DFT results

Within r2SCAN meta-GGA, an O atom (bonded to 2 Ga and 1 Zn; 2.94 Å from the defect) at interstitial H (charge -1; as a hydroxyl; nearest metals Ga at 2.5 Å, Zn at 2.5 Å, In at 2.7 Å, Zn at 3.0 Å and In at 3.1 Å) in low-density a-InGaZnO4 (ρ = 5.24 g/cm³) (remark: not checked against measurements; a learned potential made the glass; it may ionize in a larger cell; metals trap two of the electrons, and in HSE06 such forms are almost never as stable as charge +1; includes a lasting rearrangement of the glass; without the cell's charged background, about 0.2 eV higher per unit of positive charge; with the core hole its sign may differ) is found to have an initial-state O 1s binding-energy shift (relative to its element's mean in the defect-free film) of 0.17 eV and an initial-state O 1s binding-energy shift (relative to the same atom without the defect) of -0.02 eV.